monoclinic BaRb2S4Zn2 in C2/m, monoclinic was studied in GGA-PBEsol, where its mean atomic volume equals 28.2 Å^3/atom. monoclinic HfPtS8Zr2 in P2/m, monoclinic was studied in rev-vdW-DF2 (remark: doubtful), where its electron effective mass m* equals 0.82 m_0. Within HSE12s, trigonal Br6SbSnTl in P312, trigonal (cell parameters taken from TlGeSbBr6) is found to have a computed minimum direct band gap of 2.448 eV. Within GGA-PBEsol, monoclinic AsNiTa2 in P2_1/m, monoclinic is found to have a ΔH_f of -0.46 eV atom⁻¹. Sn2S3Te in P3m1 (+3% uniaxial strain along [1-100], other dimensions held) was studied in rMS-RPBEl, where its electronic DOS in a window of about ±0.2 eV centered on the Fermi energy equals 0.235 states/eV per atom. rhombohedral Hf3O10Zr2 in R-3m, rhombohedral was studied in PET-OMat-S (machine-learned potential), where its lowest optical-branch frequency at the BZ center (negative for an imaginary mode) equals 68.58 1/cm. Within GGA-PBEsol, tetragonal zirconium silicon sulfide in P4/nmm, tetragonal (-3% (110) biaxial strain) is found to have an E_strained − E_unstrained of 34.96 meV/atom and an average in-plane stress (σ_xx + σ_yy)/2 (tensile > 0) of -11.99 GPa. pyrochlore bismuth iridate (+1.5% (111) biaxial strain) was studied in r2SCAN-L, where its electronic DOS in a window of about ±0.4 eV centered on the Fermi energy equals 0.366 states/eV per atom, its E_strained − E_unstrained equals 5.237 meV/atom and its average in-plane stress (σ_xx + σ_yy)/2 (tensile > 0) equals 4.600 GPa. rhombohedral AgCd2Mg4Rh in R-3m, rhombohedral was studied in SevenNet-0 (machine-learned potential), where its bulk modulus B equals 62 GPa. tetragonal copper thiochromite in I4_1/amd, tetragonal ((001) plane strained biaxially by +2%, remaining dimensions unchanged) was studied in optB88-vdW, where its computed bandgap energy equals 0.00 eV. When unstrained CuCr2S4 (spinel, Fd-3m) is measured, the band gap is 0 eV (metallic, no gap). orthorhombic LaNi in Cmcm, orthorhombic (-1% (001) biaxial strain) was studied in r²SCAN, where its mean atomic volume equals 22.6 Å^3/atom. Within PET-OMat-S (machine-learned potential), WRu3CoSi5 in P4mm (remark: without LO-TO splitting) is found to have a maximum zone-center phonon frequency (no LO-TO splitting) of 448 1/cm.